1. Ni₄SiGe₃ [Pm], -2.25% biaxial strain in the (010) plane: DFT (PBE) DOS within ~0.2 eV of E_F 0.264 states/eV per atom
2. Cu2ScAlO4 [C2/m]: r2SCAN meta-GGA crystal density 4.799 g/cm^3, mean distance to the closest neighbouring atom 1.882 Å, unit-cell edge length a 11.46 Å, unit-cell parameter b 3.030 Å, c lattice constant 5.301 Å, β (conventional cell) 98.57 deg
3. Hf₃Ge₃N₈ [P6̄]: DFT (PBEsol) V/N 15 Å³/atom
4. Ta₃WC₄ [P2/m]: MACE-MPA-0 (machine-learned potential) V/N 11 Å³/atom
5. SiO2 [P6222], -1% biaxial strain in the (0001) plane: HSE06@PBE computed bandgap 7.5 eV [experiment: unstrained SiO2 (phase not stated): band gap 9.0 eV (300 K)]
6. BiSBr, nanosheet, -1.5% biaxial strain in its plane: DFT (PBEsol) electron band mass 0.15 m_0
7. MnZrO3 [R3c], -3% biaxial strain in the (0001) plane, other dimensions held: DFT (PBE) (remark: doubtful) electron band mass 1.77 m_0
8. Li₃NbS₄ [P4̄3m], on the lattice of Li3CrS4: BLYP bulk modulus B 13 GPa
9. LaAlO₃ [I4/mcm]: SevenNet-l3i5+D3(BJ) (machine-learned potential) relative energy vs. the Imma polymorph 0.57 meV/atom
10. LaOBiS₂, nanosheet: DFT (PBEsol) ionisation energy 5.3 eV
11. beta-K2CO3 [C2/c]: r2SCAN meta-GGA crystal density 2.468 g/cm^3, mean distance to the closest neighbouring atom 1.770 Å, unit-cell edge length a 5.593 Å, unit-cell parameter b 10.03 Å, c lattice constant 6.751 Å, β (conventional cell) 100.8 deg [experiment: K2CO3 (monoclinic, P21/c): density 2.43 g/cm³ (given as specific gravity)]
12. SnGeSe₂ [R3̄m], -1% biaxial strain in the (0001) plane: DFT (PBEsol) E_strained − E_unstrained 1.527 meV/atom, average in-plane normal stress (+ tensile, − compressive) -0.956 GPa